Simulation summary

We ran mBEEF on a (100)-oriented surface of Al2Ag2Ba (space group I4/mmm) (4.4 Å film) (remark: doubtful: it includes the strain energy of another functional's geometry) and found that its E_surf is 0.75 J/m^2.

We ran PBEsol on a (110)-oriented surface of CoRhTi4 (space group P4/mmm) (8.5 Å film) and found that its E_surf is 2.26 J/m^2.

We ran r²SCAN on a (010)-oriented surface of Sn3HgSbP (space group P21/m) (4.0 Å film) (remark: doubtful: it includes the strain energy of another functional's geometry) and found that its E_surf is 0.33 J/m^2.

We ran r2SCAN+rVV10 on a (100)-oriented surface of RuCoSrGe2 (space group I-4m2) (4.1 Å film) and found that its E_surf is 1.54 J/m^2.

We ran HSE12s on a (001)-oriented surface of YLa4Se5 (space group I4/m) (6.0 Å film) (remark: doubtful: it includes the strain energy of another functional's geometry) and found that its E_surf is 0.44 J/m^2.

We ran r²SCAN on a (100)-oriented surface of FeNi3 (space group P4/nmm) (4.9 Å film) and found that its E_surf is 2.55 J/m^2.

When a (001)-oriented surface of Al5Ni2 (space group C2/c) (16.5 Å film) is calculated with HSE03 (remark: doubtful: it includes the strain energy of another functional's geometry), the E_surf is 1.70 J/m^2.

We ran MACE-MPA-0 (machine-learned potential) on a (101)-oriented surface of Rh3Mn2Mg (space group P4/mmm) (11.4 Å film) and found that its E_surf is 2.03 J/m^2.

When a (10-11)-oriented surface of Rh3Mg2Ge2 (space group R-3m) (7.2 Å film) is calculated with PBEsol, the E_surf is 1.74 J/m^2.

We ran PBEsol on the (001) surface of ullmannite-type IrSbSe (space group P213) (12.4 Å film) and found that its E_surf is 1.29 J/m^2.

When a (110)-oriented surface of L21 Ni2MgSb (4.3 Å film) is calculated with LDA (remark: doubtful: it includes the strain energy of another functional's geometry), the E_surf is 0.96 J/m^2.

When a (100)-oriented surface of Al4InPSb4 (space group I-4) (4.8 Å film) is calculated with r²SCAN, the E_surf is 0.98 J/m^2.

We ran HISS on a (001)-oriented surface of IrZr (space group Cmcm) (6.5 Å film) (remark: doubtful: it includes the strain energy of another functional's geometry) and found that its E_surf is 2.41 J/m^2.

When a (100)-oriented surface of AlGa2CuSr (space group I-4m2) (8.4 Å film) is calculated with MACE-MPA-0 (machine-learned potential), the E_surf is 0.86 J/m^2.

We ran PET-OMat-S (machine-learned potential) on the (010) surface of Y6CSe5 (space group C2/m) (5.9 Å film) and found that its E_surf is 0.67 J/m^2.

When the (111) surface of vacancy-ordered double perovskite Rb2HfCl6 (space group Fm-3m) (17.5 Å film) is calculated with TM (remark: doubtful: it includes the strain energy of another functional's geometry), the E_surf is 0.10 J/m^2.

When the (11-20) surface of SrMgZn2 (space group R-3m) (9.2 Å film) is calculated with HSE06 (remark: doubtful: it includes the strain energy of another functional's geometry), the E_surf is 0.68 J/m^2.

When a (110)-oriented surface of Al2CoRh (space group Fm-3m) (4.1 Å film) is calculated with SevenNet-l3i5 (machine-learned potential), the E_surf is 1.72 J/m^2.

We ran r2SCAN+SOC on a (100)-oriented surface of Al5Ni2Zr (space group I4/mmm) (10.0 Å film) (remark: doubtful: it includes the strain energy of another functional's geometry) and found that its E_surf is 1.91 J/m^2.

We ran LDA on a (110)-oriented surface of Bi2In3Sr2 (space group C2/m) (9.5 Å film) and found that its E_surf is 0.53 J/m^2.

When a (010)-oriented surface of YbBr2 (space group Pnnm) (10.1 Å film) is calculated with SevenNet-l3i5 (machine-learned potential) (remark: doubtful), the E_surf is 0.21 J/m^2.

When a (101)-oriented surface of MoV8 (space group I4/mmm) (8.5 Å film) is calculated with PBEsol, the E_surf is 2.91 J/m^2.

We ran SOGGA on a (010)-oriented surface of Sc3GeTe2 (space group C2/c) (18.1 Å film) (remark: doubtful: it includes the strain energy of another functional's geometry) and found that its E_surf is 1.45 J/m^2.

When a (100)-oriented surface of Al5Cu4Co (space group C2/m) (10.0 Å film) is calculated with SevenNet-0 (machine-learned potential), the E_surf is 1.32 J/m^2.